{"compound": "HgSe", "space_group": "Pnma", "system": "sheet, 2 layers", "method": "HISS", "E_vac − E_VBM [eV]": 5.8, "experimental value": "HgSe (F-43m): ionisation energy 5.8 eV (photoelectric threshold)"}
{"compound": "rhombohedral CsRhSe2", "space_group": "R3m, No. 160", "system": "(11-20)-oriented surface, 5.8 Å film", "method": "MS-PBEl", "E_vac − E_VBM [eV]": 3.0}
{"compound": "monoclinic Ca3Ag2F8", "space_group": "P2/m, No. 10", "system": "(100)-oriented surface, 20.0 Å film", "method": "PBEsol", "E_vac − E_VBM [eV]": 5.5}
{"compound": "Ge4SSe3", "system": "Te substituting for Se (site 1 of 2) in a sheet, 8.33% Te", "method": "HSE06", "E_vac − E_VBM [eV]": 4.5}